Formula	System	Method	Remark	Energy of the conduction valley at 0.21 of the way from Γ to Z relative to the band edge in the undoped host [eV]	Change on doping in the energy of the conduction valley at 0.21 of the way from Γ to Z relative to the band edge [eV]	E_c(R) − E_CBM in the undoped host [eV]	Δ(E_R − E_CBM) of the conduction valley at R on doping [eV]
InAlP2 (P-4m2) with Ge on 3.12% of the Al sites (3.4×10²⁰ cm⁻³)	ordered alloy, periodic array of neutral dopants, at the undoped r2SCAN lattice, no spin-orbit coupling	LAK on r2SCAN geometries	not checked against measurements	0.137	-0.031	0.323	0.007
InAlP2 (space group P-4m2) in which Cd replaces 6.25% of the In atoms (6.8×10²⁰ cm⁻³)	atomically ordered alloy, neutral dopants on a regular lattice, r2SCAN cell of the dopant-free crystal, SOC off	HSE06 on r2SCAN geometries	not checked against measurements	0.135	0.001	0.323	0.007